Calculations on InSbS4 (Imma) with r2SCAN yield an ε_s of 13.1.
With r2SCAN+U, we obtain for TiVO3 (R-3) (T = 600 K) a lattice thermal conductivity of 7.1 W/(m K), an isotopically pure κ_ph of 7.1 W/(m K), a lattice thermal conductivity at a grain size of 100 nm of 5.2 W/(m K), a lattice thermal diffusivity of 2.0 mm²/s, a ρc_v of 3.65 MJ/(m³ K) and a heat-capacity-weighted anharmonic phonon linewidth as a percentage of frequency of 3.0.
With r2SCAN and HSE06, we obtain for Ca2ScOsO6 (P21/c) an ε_∞ of 4.77, a lattice contribution to the static dielectric constant of 16.0, a real part of the refractive index of 2.18, a birefringence δ of 0.034, a R (below E_g) of 0.138 and an electronic part of the polarisability (α_el) of 15.8 Å³ per formula unit.
With r2SCAN, we obtain for LaGe5 (Immm) an electron-phonon resistivity at 300 K of 37.0 uOhm cm.
Calculations on ullmannite-type IrSbSe with HSE06 yield an ε_∞ of 14.5, a real part of the refractive index of 3.81, a birefringence δ of 0.000, a R (below E_g) of 0.341 and an electronic part of the polarisability (α_el) of 11.8 Å³ per formula unit.
With r2SCAN, we obtain for lithium hexahydroxostannate (P21/c) an rms vibrational amplitude of lithium along a single axis at T = 0 K of 0.085 Å, an rms vibrational amplitude of tin along a single axis at T = 0 K of 0.035 Å, an rms vibrational amplitude of oxygen along a single axis at T = 0 K of 0.063 Å and an rms vibrational amplitude of hydrogen along a single axis at T = 0 K of 0.133 Å.
Calculations on Zn2Mo3O8 (P63mc) with r2SCAN+U yield an ε_s of 13.4.
Calculations on Cs3VO(CO3)(O2)2 (Cm) with r2SCAN yield a C11 of 34.6 GPa, a C12 of 16.9 GPa, a C13 of 17.6 GPa, a C22 of 38.2 GPa, a C23 of 25.2 GPa and a C33 of 42.7 GPa.
Calculations on BaZnGeSe4 (Ama2) (T = 300 K) with r2SCAN+rVV10 yield a median mean free path of heat-carrying phonons of 36 nm, a thermal-conductivity-weighted median phonon group velocity of 1.6 km/s and a median lifetime of heat-carrying phonons of 19 ps.
With HSE06 + spin-orbit coupling, we obtain for electrons in CaPdTe (P63/mmc) a 900 K Seebeck coefficient when doped to 1e+18 carriers per cubic centimeter of 33 μV K⁻¹, a 900 K Seebeck coefficient when doped to 1e+19 carriers per cubic centimeter of -152 μV K⁻¹, a 900 K Seebeck coefficient when doped to 1e+20 carriers per cubic centimeter of -233 μV K⁻¹ and a 900 K Seebeck coefficient when doped to 1e+21 carriers per cubic centimeter of -189 μV K⁻¹.
Calculations on InAl4Sb5 (Imm2) with r2SCAN + spin-orbit coupling yield an intrinsic electron or hole concentration at 600 K of 6.1e+14 per cm³ and an intrinsic electron or hole concentration at 900 K of 5.9e+16 per cm³.
With r2SCAN+rVV10, we obtain for Mg3ZnSe4 (P-43m) an rms vibrational amplitude of magnesium along a single axis at T = 0 K of 0.060 Å, an rms vibrational amplitude of zinc along a single axis at T = 0 K of 0.050 Å and an rms vibrational amplitude of selenium along a single axis at T = 0 K of 0.045 Å.